First-principles data

Q: What does HSE06 give for Fe4Pt3Ni(110) [No. 123] (7.5-Å-thick slab)?
A: The calculated band gap is 0.00 eV.